{"compound": "Cu2GaAlS4", "space_group": "I-4", "method": "DD-r2SCANH with spin-orbit coupling", "computed band gap [eV]": 2.8}
{"compound": "T2-phase sodium niobium oxide", "method": "an optimally tuned hybrid with spin-orbit coupling", "computed band gap [eV]": 3.3, "measured": "NaNbO3 (Pbcm): band gap 3.28 eV (approximate)"}
{"compound": "CaLa5Se8", "space_group": "I-4", "method": "r2SCAN meta-GGA", "computed band gap [eV]": 0.0}
{"compound": "CdTeI", "space_group": "C2/m", "method": "HSE06 hybrid DFT", "computed band gap [eV]": 1.8}